orthorhombic HfMoO4 [Cmmm], point defect V_Hf^{0}, supercell size: 24 atoms; PBEsol; D(E) averaged from about 0.4 eV below to about 0.4 eV above EF 0.242 states/eV per atom; spin polarization near the Fermi level 49.77 %; total spin moment per cell 3.998 μ_B; max. atomic spin moment ms 0.637 μ_B
orthorhombic CaMgCu [Pbcm], (100) slab, d_slab = 17.1 Å; PBEsol; mean NN distance 2.813 Å; z_max − z_min of the slab's atomic positions 15.27 Å; minimum distance between any two atoms 2.705 Å
trigonal NiBiTe [P3m1], point defect Sb_Bi, substitution level 1/9; r2SCAN+SOC (remark: doubtful: it includes the strain energy of another functional's geometry); substitutional energy -0.11 eV
tetragonal Ag8In [I4/mmm], (100) slab, d_slab = 8.7 Å; r2SCAN; mean NN distance 2.844 Å; z_max − z_min of the slab's atomic positions 7.109 Å; minimum distance between any two atoms 2.835 Å
trigonal SnSi5 [P3m1], point defect Al_Si (site 1 of 10), substitution level 1/30; LDA (remark: doubtful: it includes the strain energy of another functional's geometry); substitutional energy 0.20 eV
FeCu8 [I4/mmm], (001) surface, 7.1 Å film; PBEsol (remark: not the ground state); surface energy 1.92 J/m²
monoclinic CsCaMnCl6 [C2]; r2SCAN; V/N 33.5 Å³/atom
rhombohedral Ag2CuAl2 [R-3m]; PBEsol; elastic tensor component C33 215.4 GPa; elastic tensor component C44 32.21 GPa; Poisson's ratio from the Hill-averaged bulk and shear moduli 0.368; aggregate compressional wave velocity VP 4.665 km/s; polycrystalline transverse sound velocity 2.131 km/s; Debye temperature ΘD from the average sound velocity 288.9 K
HfSn3S4Se4 [P3m1]; r2SCAN+D3(BJ); unit cell dimension a 3.727 Å; lattice parameter c 24.44 Å
monoclinic FrAsH [C2/m]; r2SCAN; hole effective mass (harmonic mean over directions) 0.650 m_0
In2HfSiO7 [Cm], (010) surface, 4.4 Å film; mBEEF (remark: doubtful: it includes the strain energy of another functional's geometry); surface energy 1.21 J/m²
Zr2AuAl2 [P4/mbm], (100) surface, 19.7 Å film; r2SCAN; D(E) averaged from about 0.2 eV below to about 0.2 eV above EF 0.423 states/eV per atom
Ba2CdPoO6 [Fm-3m], N substituting for O, 1 in 24; r2SCAN+rVV10; substitutional energy 5.19 eV
CsCl-type ruthenium monosilicide [Pm-3m], point defect Pt_Si, substitution level 1/16; PBEsol; D(E) averaged from about 0.4 eV below to about 0.4 eV above EF 0.262 states/eV per atom
monoclinic PbGe3STe2Se [Cm]; PBEsol; theoretical density 6.583 g/cm^3; mean NN distance 2.707 Å; unit cell dimension a 14.06 Å; unit-cell parameter b 4.094 Å; lattice parameter c 6.998 Å; β angle of the conventional unit cell 97.63 degrees
CoPt3Cu2 [Pmm2], (110) surface, 6.5 Å film; HSE06; work function Φ 5.21 eV